AcTaO₄ (#36), temperature: 300 / DFT (PBEsol) / share of the heat-carrying phonons' scattering that is by four-phonon collisions at 300 K by the Boltzmann equation in PBEsol 10 % / free path beyond which half of the heat is carried at 300 K by the Boltzmann equation in PBEsol 6.1 nm
SrTh₂N₂F₄ (#139), temperature: 300 / DFT (PBEsol) / share of the heat-carrying phonons' scattering that is by four-phonon collisions at 300 K by the Boltzmann equation in PBEsol 8 % / free path beyond which half of the heat is carried at 300 K by the Boltzmann equation in PBEsol 17.2 nm